First-principles data

Q: What does transition-state theory on optB88-vdW//r2SCAN+rVV10 give for the reaction [C2H5S2]* + MoO2Cl2 → Cl* + [C2H5S2]MoO2Cl at a full inhibitor layer of 1,2-ethanedithiol (bound by ethanedithiol + OH* → C2H5S2* + H2O; 2.7 per nm²), less one molecule per cell, on amorphous Al₂O₃ surface with an OH density of 7.2 nm⁻² (surface cell area 1.11 nm², p = 10 Pa) (remark: not checked against measurements; one patch of a glass that a learned potential made; the slab has a lower form; with estimated vibrations)?
A: The Arrhenius activation energy of the reaction from the adsorbed state at 400 °C is 0.86 eV, the log10 of the forward rate constant from the adsorbed state (s⁻¹) at 400 °C is 6.9, the log10 of the rate constant of the reverse reaction in s⁻¹ at 400 °C is 8.3, the activation energy from the local Arrhenius slope for gaseous product desorption at 400 °C is 1.15 eV, the log10(k_des/s⁻¹) of the gaseous product at 400 °C is 11.5 and the log10 of the reactive uptake coefficient at 400 °C is -0.6.

Q: What does transition-state theory on r2SCAN+rVV10 give for the reaction N-H* + TiI4 → N-TiI3* + HI on amorphous Si₃N₄ surface with 4.3 NH₂ nm⁻² and 4.3 NH nm⁻² (surface cell area 1.16 nm², p = 10 Pa) (remark: this method missed its lab check on sticking probabilities; its edge-sharing tetrahedra may be unusually reactive; one patch of a glass that a learned potential made; the slab has a lower form)?
A: The Arrhenius activation energy of the reaction from the adsorbed state at 250 °C is 0.45 eV, the log10 of the pre-exponential factor for the reaction from the adsorbed state in s⁻¹ at 250 °C is 11.3, the log10 of the forward rate constant from the adsorbed state (s⁻¹) at 250 °C is 6.9 and the log10 of the reactive uptake coefficient at 250 °C is -0.2.

Task: estimate the transition-state theory on rev-vdW-DF2//r2SCAN+rVV10 result for the reaction HfCp(OMe)3 → C8H13HfO3* + H* (by C-H scission; HfCp(OMe)3 = (cyclopentadienyl)trimethoxohafnium) at a full inhibitor layer of butanethiol (bound by BuSH → C4H9S* + ½ H2; 5.7 per nm²) on Ru(0001) (clean surface) (surface cell area 1.57 nm², p = 10 Pa) (remark: not checked against measurements; from a constrained structure, not a true saddle; the inhibitors move aside, over an unknown barrier; with estimated vibrations).
Answer: Arrhenius activation energy of the reaction from the adsorbed state at 250 °C 4.13 eV, log10 of the forward rate constant from the adsorbed state (s⁻¹) at 250 °C -31.4 and log10 of the reactive uptake coefficient at 250 °C -46.5

Q: What does transition-state theory on rev-vdW-DF2//r2SCAN+rVV10 give for the reaction Mo(CO)6 → Mo(CO)6* (between the inhibitors) at a full inhibitor layer of isopropanol (bound by iPrOH → C3H7O* + ½ H2; 4.0 per nm²) on bare W(110) (1.48 nm² cell, gas at 10 Pa) (remark: not checked against measurements; from a constrained structure, not a true saddle; the inhibitors move aside, over an unknown barrier; the top may be a constrained point on the way into the layer; with estimated vibrations)?
A: The Arrhenius activation energy of the reaction from the adsorbed state at 250 °C is 1.37 eV, the log10 of the forward rate constant from the adsorbed state (s⁻¹) at 250 °C is -2.8, the log10 of the rate constant of the reverse reaction in s⁻¹ at 250 °C is -20.2 and the log10 of the reactive uptake coefficient at 250 °C is -17.1.

Q: What does transition-state theory on HSE06-D3(BJ)//r2SCAN+rVV10 give for the reaction O-H* + Ru(EtCp)2 → O-Ru(EtCp)* + EtCpH (Ru(EtCp)2 = bis(ethylcyclopentadienyl)ruthenium) at a full inhibitor layer of butyl(dimethylamino)dimethylsilane (bound by SiMe2(nBu)(NMe2) + H* → SiC6H15* + C2H7N; 0.7 per nm²) on methylated a-SiO₂ slab modeling SiOCH, bearing 2.8 Si-CH₃ groups and 1.4 OH groups per nm² (surface cell area 1.45 nm², p = 10 Pa) (remark: not checked against measurements; one patch of a glass that a learned potential made; the slab may have a lower form; with estimated vibrations)?
A: The Arrhenius activation energy of the reaction from the adsorbed state at 250 °C is 2.79 eV, the log10 of the forward rate constant from the adsorbed state (s⁻¹) at 250 °C is -13.6, the log10 of the rate constant of the reverse reaction in s⁻¹ at 250 °C is 7.5, the activation energy from the local Arrhenius slope for gaseous product desorption at 250 °C is 1.33 eV, the log10(k_des/s⁻¹) of the gaseous product at 250 °C is 6.4 and the log10 of the reactive uptake coefficient at 250 °C is -26.6.

Q: What does transition-state theory on optB88-vdW//r2SCAN+rVV10 give for the reaction [C6H13S]* + Ru(tmm)(CO)3 → [C6H13S]Ru(tmm)(CO)2* + CO (Ru(tmm)(CO)3 = tricarbonyl(trimethylenemethane)ruthenium) at a full inhibitor layer of hexanethiol (bound by HexSH → C6H13S* + ½ H2; 5.6 per nm²), less one molecule per cell, on bare TiN(100) surface (surface cell area 1.78 nm², p = 10 Pa) (remark: not checked against measurements; a higher saddle may lie on the way; an unconfirmed saddle; its electronic state is in doubt; other bonds change too; with estimated vibrations)?
A: The Arrhenius activation energy of the reaction from the adsorbed state at 250 °C is 3.02 eV and the log10 of the forward rate constant from the adsorbed state (s⁻¹) at 250 °C is -17.8.

Q: What does transition-state theory on HSE06-D3(BJ)//r2SCAN+rVV10 give for the reaction O-H* + Hf(NMe2)4 → O-Hf(NMe2)3* + HNMe2 (Hf(NMe2)4 = tetrakis(dimethylamido)hafnium) at a full inhibitor layer of iodoethane (bound by EtI → C2H5* + I*; 1.7 per nm²), less one molecule per cell, on amorphous HfO2 with 6.7 OH per nm² (1.19 nm² cell, gas at 10 Pa) (remark: not checked against measurements; one patch of a glass that a learned potential made; other bonds change too; with estimated vibrations)?
A: The Arrhenius activation energy of the reaction from the adsorbed state at 250 °C is 0.48 eV, the log10 of the forward rate constant from the adsorbed state (s⁻¹) at 250 °C is 8.5, the log10 of the rate constant of the reverse reaction in s⁻¹ at 250 °C is 4.8 and the log10 of the reactive uptake coefficient at 250 °C is 0.0.

Task: estimate the transition-state theory on r2SCAN+rVV10 result for the reaction C6H9* + H2 → hexyne + H* at a full inhibitor layer of 3-hexyne (bound by hexyne → C6H9* + ½ H2; 3.3 per nm²) on Mo(110) (clean surface) (surface cell area 1.54 nm², p = 10 Pa) (remark: this method missed its lab check on layers' densities and losses; a lower path may exist; the reference surface relaxed to a lower form; the saddle covers only part of the step; the saddle may be that of another motion; the top comes before the co-reactant splits).
Answer: Arrhenius activation energy of the reaction from the adsorbed state at 250 °C 0.70 eV, log10 of the pre-exponential factor for the reaction from the adsorbed state in s⁻¹ at 250 °C 13.5, log10 of the forward rate constant from the adsorbed state (s⁻¹) at 250 °C 6.7, log10 of the rate constant of the reverse reaction in s⁻¹ at 250 °C -1.0 and log10 of the reactive uptake coefficient at 250 °C -14.6

Q: What does transition-state theory on rev-vdW-DF2//r2SCAN+rVV10 give for the reaction Ru(tmm)(CO)3 → Ru(tmm)(CO)2* + CO (Ru(tmm)(CO)3 = tricarbonyl(trimethylenemethane)ruthenium) at a full inhibitor layer of ethanol (bound by EtOH + OH* → C2H5O* + H2O; 5.6 per nm²), less one molecule per cell, on Cu2O(100) with 5.6 bridging OH per nm² (a model of copper's native oxide) (1.43 nm² cell, gas at 10 Pa) (remark: not checked against measurements; with estimated vibrations)?
A: The Arrhenius activation energy of the reaction from the adsorbed state at 250 °C is 2.61 eV, the log10 of the forward rate constant from the adsorbed state (s⁻¹) at 250 °C is -12.8, the log10 of the rate constant of the reverse reaction in s⁻¹ at 250 °C is 0.6, the activation energy from the local Arrhenius slope for gaseous product desorption at 250 °C is 1.07 eV, the log10(k_des/s⁻¹) of the gaseous product at 250 °C is 5.5 and the log10 of the reactive uptake coefficient at 250 °C is -26.1.

Task: estimate the transition-state theory on optB88-vdW//r2SCAN+rVV10 result for the reaction [C4H9S]* + MoO2Cl2 → Cl* + [C4H9S]MoO2Cl at a full inhibitor layer of butanethiol (bound by BuSH → C4H9S* + ½ H2; 6.1 per nm²), less one molecule per cell, on Cu(111) (clean surface) (surface cell area 1.48 nm², p = 10 Pa) (remark: not checked against measurements; from a constrained structure, not a true saddle; the top may be a constrained point on the way into the layer; with estimated vibrations).
Answer: Arrhenius activation energy of the reaction from the adsorbed state at 400 °C 0.34 eV, log10 of the forward rate constant from the adsorbed state (s⁻¹) at 400 °C 9.9, log10 of the rate constant of the reverse reaction in s⁻¹ at 400 °C 10.9 and log10 of the reactive uptake coefficient at 400 °C -2.6